DFT results

Task: estimate the MACE-MPA-0+D3(BJ) (machine-learned potential) result for Ag3TaSSe3 (R3m, #160).
Answer: heat of formation -0.3 eV/atom

Task: estimate the r²SCAN+rVV10 result for AgYTe2 (R3m, #160).
Answer: heat of formation -0.8 eV/atom

Q: What does RPA@r²SCAN give for rock-salt ScN?
A: The heat of formation is -2.1 eV/atom.
In experiments on it, the formation enthalpy is -75 kcal/mol (298 K).

Q: What does TPSS give for Ag2B2S3Se (C2, #5)?
A: The heat of formation is -0.2 eV/atom.

Q: What does r²SCAN+D3(BJ) give for InAl3TeSe3 (Cm, #8)?
A: The heat of formation is -0.7 eV/atom.

Q: What does DFT-PBEsol give for Y5ScN6 (C2/m, #12)?
A: The heat of formation is -1.9 eV/atom.

Q: What does DFT-PBEsol give for ZnSiF6 (Fm-3m, #225)?
A: The heat of formation is -2.8 eV/atom.

Task: estimate the RPA@PBEsol result for inverse Heusler Mn2NiSn (remark: not the ground state; doubtful: it includes the strain energy of another functional's geometry).
Answer: heat of formation 0.0 eV/atom

Task: estimate the SevenNet-l3i5 (machine-learned potential) result for CaAg2Ge2 (I4/mmm).
Answer: heat of formation -0.3 eV/atom

Task: estimate the DFT-PBEsol result for PtRh2 (Cmcm, #63).
Answer: heat of formation 0.0 eV/atom

Q: What does r²SCAN+D3(BJ)-ATM give for ScZn3InO6 (R3m, #160) (remark: doubtful: it includes the strain energy of another functional's geometry)?
A: The heat of formation is -2.1 eV/atom.

Task: estimate the PET-MAD-S 1.6 (machine-learned potential) result for Mg2ZnCdS4 (I-4, #82).
Answer: heat of formation -1.3 eV/atom